Q: What does r²SCAN + T-matrix and Boltzmann transport give for an interstitial F atom in bixbyite In2O3 (1E20 defects/cc, defect charge -1, free-carrier scattering off) (remark: this method missed its lab check on dopants that give free carriers; the defect's scattering is probably a little low)?
A: The mean phonon-defect scattering rate (0.5 THz) is 0.031 ns⁻¹, the mean phonon-defect scattering rate (1 THz) is 0.40 ns⁻¹, the mean phonon-defect scattering rate (1.5 THz) is 1.7 ns⁻¹, the mean phonon-defect scattering rate (2 THz) is 4.9 ns⁻¹, the mean phonon-defect scattering rate (3 THz) is 22 ns⁻¹ and the mean phonon-defect scattering rate (4 THz) is 32 ns⁻¹.

Q: What does PBE0-D3(BJ)//ωB97X-D3(BJ) give for gaseous Hacac (name: acetylacetone (enol))?
A: The vertical ionization energy is 9.00 eV and the adiabatic ionization energy is 8.61 eV.